Simulation summary

low-density amorphous InGaZnO<sub>4</sub> (5.53 g/cm³), O atom (neighbours Ga at 1.90 Å (which has 4 O), Ga at 1.95 Å (4 O), Ga at 1.98 Å (4 O); 2.73 Å from the defect) at an O vacancy holding one H (charge -1; as H on metal; the missing O was bonded to 1 Ga and 3 Zn; nearest metals Zn at 2.0 Å, Ga at 2.2 Å, Zn at 2.5 Å, Zn at 2.5 Å and Zn at 2.7 Å) by HSE06 on r2SCAN geometries (remark: such values missed their lab check; a learned potential made the glass; it may ionize in a larger cell; metals trap two of the electrons, and in HSE06 such forms are almost never as stable as charge +1) → quadrupole coupling C_Q of ¹⁷O 5.94 MHz, field-gradient asymmetry η 0.67